1. monoclinic FeNi2Te4 in C2/m, -1% biaxial strain in the (100) plane: PET-OMat-S (machine-learned potential) volume per atom 20 Å^3/atom
2. n = 2 Ruddlesden–Popper Sr3Ti2O7, -4.5% biaxial strain in the (110) plane: HSE06 theoretical Eg (direct) 3.535 eV